Simulation summary

NiI adsorbed on the (010) surface of NiSi with mixed Ni/Si termination (lattice parameters b < a < c) was studied in r²SCAN+rVV10//rev-vdW-DF2 (remark: the same calculation in rev-vdW-DF2 missed its lab check), where its formation energy (reference species: Ni(s), HI(g), H2(g)) equals -2.32 eV.
Within scalar-relativistic Hartree-Fock, a single gas-phase pair of neutral K and Se atoms (lowest electronic state found, head-on collision, vs. center-of-mass energy) (remark: not checked against measurements) is found to have a closest-approach distance at 1000 eV of 0.532 angstrom and a closest-approach distance at 3000 eV of 0.3606 angstrom.
Cl replacing C (Cl_C) in beta-SiC (lowest formation energy configuration for each q) was studied in DD-r²SCAN (remark: not checked against measurements), where its Ω_rel for q = +1 with EF at the valence-band maximum equals 10.9 Å³, its V_rel (q = +1, EF = CBM) equals 10.6 Å³, its formation energy shift per percent of tensile biaxial (001) strain, q = +1, at EF = EV equals -214 meV/% and its strain derivative of the defect formation energy under uniaxial tension along [110], charge state +1, Fermi level at the VBM equals -114 meV/%.
Within r2SCAN meta-GGA, lanthanum-doped wurtzite Al0.75Sc0.25N (16.7% of cation sites) ((0001) film, +1% biaxial strain, one Al28Sc12La8N48 SQS) (remark: not checked against measurements) is found to have an open-circuit longitudinal sound velocity along the c axis of 7.52 km/s.
An In atom (bonded to 5 O; 3.96 Å from the defect) at an O vacancy (charge +2; the missing O was bonded to 2 In and 1 Zn; nearest metals Zn at 2.0 Å, In at 2.5 Å, In at 2.6 Å, Zn at 2.8 Å and Zn at 3.0 Å) in InGaZnO4 (amorphous, quench rate = 270 K/ps) was studied in r2SCAN meta-GGA (remark: not checked against measurements; a learned potential made the glass; includes a lasting rearrangement of the glass; without the cell's charged background, about 0.2 eV higher per unit of positive charge; with the core hole its sign may differ), where its ΔEB(In 1s, initial state) with respect to the pristine-film In average equals -0.14 eV and its In 1s binding energy shift in the initial-state approximation, relative to the same atom without the defect equals -0.31 eV.
Within B2GP-PLYP-D3(BJ)//ωB97X-D3(BJ), the gas-phase dissociative electron attachment e⁻ + SiH3(SMe) → SiH3⁻ + SMe (remark: not checked against measurements) is found to have a thermodynamic threshold (T = 0 K) of 2.28 eV.
Within scalar-relativistic Hartree-Fock, a single gas-phase pair of neutral Ge and Cs atoms (lowest state found, E(AB) − E(A) − E(B)) (remark: not checked against measurements) is found to have an interaction energy at a separation of 1.3 Å of 68.11 eV, an interaction energy at a separation of 1.4 Å of 48.08 eV, an interaction energy at a separation of 1.5 Å of 34.08 eV, an interaction energy at a separation of 1.6 Å of 24.24 eV, an interaction energy at a separation of 1.8 Å of 12.49 eV and an interaction energy at a separation of 2 Å of 6.638 eV.
Si-Ge bond breaking by H2F3⁻(aq) in SiGe modeled as a Si(GeH3)(OH)2-GeH3 cluster (3 additional explicit water molecules, 1 M etchant, associative mechanism) was studied in LC-ωPBE-D3(BJ)/SMD//B3LYP-D4 (remark: this method missed its lab check), where its ΔG(INT3) vs. separated reactants (bond broken, new group on the center, 25 °C) equals 45.5 kJ/mol, its Gibbs free energy change at 25 °C from the separated reactants to transition state 4 (in which 5 H transfers occur) equals 46.5 kJ/mol and its ΔGPC relative to isolated reactants (T = 25 °C) equals -84.6 kJ/mol.
a free-standing (011) slab of polar orthorhombic (Pca21) ZrO2 with 8 cation layers (polar axis along c, 1 HF adsorbed on each surface per 38 Å² cell) was studied in LDA on r²SCAN+rVV10 geometries (remark: not checked against measurements; includes the effect of the field from its faces' net charge; it may have no barrier to the lower form; rough, as the bare film leaves this phase; only metastable), where its average adsorption energy E_ads per HF molecule, referenced to the clean slab (negative if favourable) equals -1.733 eV.
Within r²SCAN+rVV10, the reaction Hf(NMe2)4 → HfC8H24N4(H)* (in which the surface's O-H bond parts, with what it took from the surface in brackets; Hf(NMe2)4 = tetrakis(dimethylamido)hafnium) at a full inhibitor layer of pivalic acid (bound by tBuCOOH + OH* → C5H9O2* + H2O; 3.3 per nm²) on a-HfO2 slab with 6.7 surface OH per nm² (slab cell with a surface area of 1.19 nm²) (remark: an unconfirmed saddle; one patch of a glass that a learned potential made) is found to have a TS bond length of the reacting N–H pair of 1.36 angstrom and a TS bond length of the reacting O–H pair of 1.22 angstrom.
Within optB88-vdW//PBE0-D3(BJ), the gas-phase reaction Al(CH3CH(CH2)CH3)2(hfac) → Al(CH3CH(CH2)CH3)(CH3CHCH2)(hfac) + CH3 (hfac: hexafluoroacetylacetonate) (remark: not checked against measurements) is found to have a ΔHr(T = 298 K) of 251.9 kJ/mol.
the removal of one bromine atom from an isolated SnBr3 molecule to leave SnBr2 was studied in PBE0-D3(BJ)//ωB97X-D3(BJ) (remark: not checked against measurements), where its bond cleavage energy at 0 K equals 1.54 eV.